First-principles data

crystal & space group & system & method & remark & result \\
\hline
Al3Ti & I4/mmm & isolated 1.13 nm thick (101) slab, D0₂₂ phase, N = 13 layers, Al-terminated both sides, cut at 0.87 Å above the next Al layer, 300 K, j ∥ [010] & r2SCAN & not checked against measurements & ballistic electrical conductance per unit width with a rigid -0.2 eV shift of the Fermi level 7.44 G₀/nm; ballistic electrical conductance per unit width with a rigid -0.1 eV shift of the Fermi level 7.25 G₀/nm; ballistic electrical conductance per unit width with a rigid +0.1 eV shift of the Fermi level 5.26 G₀/nm; ballistic electrical conductance per unit width with a rigid +0.2 eV shift of the Fermi level 4.82 G₀/nm \\
Pd at the Σ19 (331)[1-10] symmetric tilt grain boundary in fcc Cu & - & substituting for Cu 2.3 Å from the boundary plane, one solute atom per 1.11 nm² & r2SCAN & this method missed its lab check & impurity segregation energy with respect to the substitutional position in bulk Cu (negative = attractive) -0.19 eV \\
bare Rh(111) & - & reaction SiCl4 → SiCl3* + Cl* (dissociative adsorption), 0.99 nm² cell & rev-vdW-DF2//r2SCAN+rVV10 & not checked against measurements; its electronic state is in doubt; r2SCAN+rVV10's magnetism here may be an artefact & precursor-state adsorption energy before reaction (negative = bound) -0.51 eV; E(product) − E(separated reactants) -2.24 eV; E_rxn at the most stable site found (product vs. separated reactants) -2.35 eV \\
reaction Ru(acac)3* → Ru(CH3C(O)CC(CH3)O)(acac)2* + H* on Al-terminated RuAl(100) precovered with 11.2 H per nm² & - & 1.61 nm² cell, acac: acetylacetonate & RPBE//rev-vdW-DF2 & the barrier may be far too high, as the path may not begin at the reactant's lowest pose & forward barrier E_a,fwd, referenced to the adsorbed reactant 3.65 eV \\
wurtzite Al0.67Sc0.33N(0001) film sandwiched between two Mo(110) electrodes under short-circuit boundary conditions & - & 8 cation planes thick, ordered alloy with zigzag chains of the rarer cation, bcc Mo strained to fit the film, single domain, with Ga in place of all the outermost cations at its top interface, polarized away from the top interface, at the interface that the polarization points away from & r2SCAN+rVV10 & not checked against measurements; an interface reacted & interface distance d from the film's terminal cations to the electrode's first atomic layer 2.48 Å; buckling of the first electrode layer 0.49 Å; Bader charge summed over the near half of the electrode, per interface area 5.96 e/nm²; average atoms-in-molecules (AIM) charge q(N) of the film's outermost nitrogen -1.52 e; largest outward offset of the film's N from its terminal cation layer 2.64 Å \\
breakdown of CHCC already adsorbed on Al-terminated NiAl(100) into CHC* and adsorbed C & - & - & RPBE//rev-vdW-DF2 & not checked against measurements & reaction energy with each species adsorbed separately 0.04 eV \\
atomic N adsorbed on Si(111), with one F on each top Si atom & - & coverage 0.87 per nm² & ωB97M-V//r2SCAN+rVV10 & not checked against measurements; an idealized termination & ΔE_ads (negative means binding) -4.39 eV; adsorption energy referenced to half a gas-phase N2 molecule 0.62 eV \\
monoclinic HfO2(-111), initially bare, with O replaced by S at 3.1 per nm² & - & recoil ejection of S from the surface, S recoil perpendicular to and away from the surface, outermost site, 2 S–Hf surface bonds, cell area 1.31 nm², 0 K & PBEsol on r2SCAN geometries & not checked against measurements & energy cost of removing a neutral sulfur atom with all atomic positions fixed 7.31 eV \\
gaseous MoCpH & - & name: (cyclopentadienyl)hydridomolybdenum & G0W0@ωB97X-D3(BJ)//ωB97X-D3(BJ) & not checked against measurements; a ground state's spin is unsure & binding energy of the occupied level numbered 1 from the HOMO, degenerate sets counted once 6.4 eV; binding energy of the occupied level numbered 2 from the HOMO, degenerate sets counted once 7.2 eV; binding energy of the occupied level numbered 3 from the HOMO, degenerate sets counted once 7.3 eV; binding energy of the occupied level numbered 4 from the HOMO, degenerate sets counted once 7.5 eV; binding energy of the occupied level numbered 5 from the HOMO, degenerate sets counted once 9.3 eV; binding energy of the occupied level numbered 6 from the HOMO, degenerate sets counted once 9.6 eV \\
adsorbate-free Au(111) surface & - & ordered monolayer of the amine C10H6F17N (R-NH2 → RNH2*, R = 1H,1H,2H,2H-perfluorodecyl), areal density 2.75 nm⁻², 1-molecule supercell & rev-vdW-DF2 & not checked against measurements; without the herringbone reconstruction & monolayer formation energy per molecule from the uncoated substrate and the vapor (negative values favorable) -1.33 eV; SAM formation energy per area vs the unfunctionalized surface and gas-phase precursor (favorable when negative) -3.7 eV/nm²; substrate work function before coating 5.47 eV \\
BiSbTe3 & P2/m & Ir_Sb center, ordered alloy, chemical potentials referenced to the elemental phases & HSE06 & an unsure finite-size correction; a hybrid suits this metal reservoir poorly; not checked against measurements & formation energy with the Fermi level at midgap -0.10 eV; stable charge state q at midgap E_F 0.00 e; formation energy E_f of the defect with charge 0 for a Fermi level at the top of the valence band -0.10 eV \\
the gas-phase dissociative ionization e⁻ + Ru(vtms)(CO)4 → Ru(CO)4⁺ + SiMe3(vinyl) + 2 e⁻ & - & vtms: vinyltrimethylsilane & PBE0-D3(BJ)//ωB97X-D3(BJ) & not checked against measurements & 0 K thermochemical threshold energy 8.76 eV \\